DFT results

Q: What does transition-state theory on optB88-vdW//r²SCAN+rVV10 (no better than guessing on published processes) give for the initial uptake of tricarbonyl(trimethylenemethane)ruthenium after the inhibitor butanal (100 Pa; a full layer wherever it stays) on bare C54-TiSi2(001) versus amorphous SiO2 with 4.1 OH per nm² (precursor at 10 Pa) (remark: r2SCAN+rVV10 missed its lab check on sticking probabilities; first steps on ideal surfaces, not a film's selectivity; one patch of a glass that a learned potential made; the limits are for a further step that takes 1 s or no time; the reference surface relaxed to a lower form; the slab has a lower form; this approach missed its lab check on selectivity; uptake on TiSi2(001) is rough)?
A: The lower limit of log10 of the uptake rate on TiSi2(001) over that on SiO2 (250 °C) is -17.9 and the upper limit of log10 of the uptake rate on TiSi2(001) over that on SiO2 (250 °C) is -15.6.